Computed values

Formula	Symmetry	Case	Method	Remark	Principal ²⁷Al hyperfine coupling of smallest magnitude [MHz]	Intermediate-magnitude principal value of the ²⁷Al hyperfine tensor [MHz]	Largest-magnitude principal value of the ²⁷Al hyperfine tensor [MHz]
wurtzite AlN	P63mc	Ca on Al's site next to Zn on Al's site, charge +1, spin 3/2, about Cs symmetry, nucleus: Al with 4 N at 1.86 to 1.89 Å, 3.97 Å from the atom with the most spin, mean of 2 alike	hybrid DFT (HSE06)	a state with opposed spins is lower; the ground state is unsure; the isotropic part lacks core polarization	-7.84	-8.51	-8.73